First-principles data

| Compound | Space group | Functional | Result |
|---|---|---|---|
| Ca3CuZn8 | R3m | r²SCAN | ⟨V_Bader⟩(Ca) 13.9 Å3; ⟨V_Bader⟩(Cu) 19.4 Å3; ⟨V_Bader⟩(Zn) 19.4 Å3 |
| Cs2Gd6N2Te7 | C2/m | r²SCAN+rVV10 | magnetization M 0.00 μB per atom |
| Nd2CuGe2O8 | #8 | r²SCAN | effective mass of holes in the c direction 5.1 m₀; hole effective mass along a* 36 m₀; hole mass along the b-axis 50 m₀ |
| LaPtZn2Si | #44 | r²SCAN | unscreened intraband plasma energy 4.88 eV; lowest bare plasma energy over all polarisations 4.58 eV; energy of the lowest-lying plasmon 14.03 eV; −ε1/ε2 at 633 nm 0.40; solar absorptivity of the opaque material 41 %; visible light transmittance of a 10 nm film 35 % |
| Fr2ZnF5 | #123 | HSE | calculated direct band gap 1.58 eV; calculated electronic band gap Eg with SOC included 1.58 eV |
| YWN3 | P21/m | r²SCAN | conduction-band effective mass 0.66 m₀ |
| Ni3Fe(PO4)4 | #6 | r²SCAN+U | single-crystal elastic constant C44 56.5 GPa; single-crystal elastic constant C55 54.3 GPa; single-crystal elastic constant C66 40.2 GPa; single-crystal elastic constant C15 -1.4 GPa; single-crystal elastic constant C25 -0.5 GPa; single-crystal elastic constant C35 -3.2 GPa |
| LaMg3As3 | #194 | r²SCAN+rVV10 shifted to the HSE06 gap | ordinary refractive index at 589 nm 3.67; index of refraction for c-polarized light (589 nm) 3.88 |
| Nb2Rh5Ga | Pbam | r²SCAN | Nb 4d PDOS per atom integrated over occupied states 3.9; band center ε_4d − EF of occupied Nb states -3.81 eV; Rh 4d PDOS per atom integrated over occupied states 8.3; band center ε_4d − EF of occupied Rh states -3.31 eV; Ga 4s PDOS per atom integrated over occupied states 1.1; band center ε_4s − EF of occupied Ga states -7.95 eV |
| PdCuZnGa | #216 | r²SCAN | absorption cross section per particle volume (C_abs/V) for a small sphere immersed in water, 400 to 700 nm 30 μm²/μm³; absorption cross section per particle volume (C_abs/V) for a small sphere immersed in water, 700 to 1350 nm 0.79 μm²/μm³ |
| ZrPd2Zn3 | #191 | r²SCAN | wavelength at the reflectance minimum 390 nm; reflectivity at the bottom of the spectral dip 41 % |
| MnSbF2 | #166 | r²SCAN+U+rVV10 | Mn 3d projected DOS at the Fermi level (states/eV per Mn atom) 0.002; Sb 5s projected DOS at the Fermi level (states/eV per Sb atom) 0.040; Sb 5p projected DOS at the Fermi level (states/eV per Sb atom) 0.81; F 2p projected DOS at the Fermi level (states/eV per F atom) 0.004 |